Calculations on a bilayer of SnSSe (Se-Sn-S from the bottom) on GaSe with its upper layer shifted 5/12 of the cell's long diagonal from AbbA AbC stacking (sites lettered from the bottom, anions in capitals, strained to a common lattice, AbbA BcA is at 1/3) with r2SCAN+rVV10 (remark: not checked against measurements) yield an energy relative to AbbA BcA stacking of 8.11 meV per unit cell, an interlayer spacing between the facing atomic planes of 3.322 Å and an electrostatic potential step (vacuum above minus below) of -350.0 mV.